Simulation summary

Ac2FNTe in No. 119 by r2SCAN shifted to the HSE06 gap+SOC -> refractive index at 589 nm (E ⊥ c) 2.77, refractive index n in the crystallographic c direction at λ = 589 nm 2.65
TlCaErBr6 in P-31c by r2SCAN+rVV10 shifted to the HSE06 gap -> refractive index at 589 nm (E ⊥ c) 1.92, refractive index n in the crystallographic c direction at λ = 589 nm 1.91
Br6DyPbTl in No. 163 by r2SCAN+rVV10 shifted to the HSE06 gap -> refractive index at 589 nm (E ⊥ c) 2.09, refractive index n in the crystallographic c direction at λ = 589 nm 2.04
C4Mg3O12Pb in No. 155 by r2SCAN shifted to the HSE06 gap+SOC -> refractive index at 589 nm (E ⊥ c) 1.83, refractive index n in the crystallographic c direction at λ = 589 nm 1.64